Simulation summary

According to PBEsol, interstitial H at the Σ11 (113)[1-10] symmetric tilt grain boundary in fluorite CoSi2 (1.07 at/nm² of solute) (remark: not checked against measurements) has a segregation energy from the same sort of site in bulk CoSi2 (negative if bound) (most stable site) of -0.45 eV.